Li on Cd's site in Cd4SeS3 (space group Pmn21) (site 2a at 0 0.16 0) was studied in DD-RSH-CAM (remark: further charges may be stable), where its transition level above valence band (+1/-1) equals 0.60 eV and its transition level below conduction band (+1/-1) equals 2.02 eV.
Within r2SCAN+rVV10, a (0001) slab of trigonal CeCl₆Cs₂ (space group P3̄m1) (top layer Cs, then 3 Cl) is found to have a surface energy of 0.2 J/m2.